DFT results

## hexagonal HfRhGa (space group #189)
DFT (r2SCAN) results
reflectance (450 nm): 53 %
reflectance (550 nm): 51 %
reflectance (633 nm): 46 %
reflectance (650 nm): 45 %